First-principles data

Formula  Case  Functional  Intrinsic atomic orbital charge on Cr [e]  Mean intrinsic atomic orbital charge per imidazole ligand [e]  Mean intrinsic atomic orbital charge per water ligand [e]  Intrinsic atomic orbital charge on the most positive H [e]  Spin population on Cr
[Cr(C<sub>3</sub>H<sub>4</sub>N<sub>2</sub>)<sub>2</sub>(H<sub>2</sub>O)<sub>4</sub>]³⁺ dissolved in water  octahedral, quartet, ligand bound by 2 ring N, protonated at ring N ×2; ligand, in any protonation state: imidazole  ωB97M-V/SMD//B3LYP-D4 with no outer waters  1.53  0.32  0.21  0.453  2.98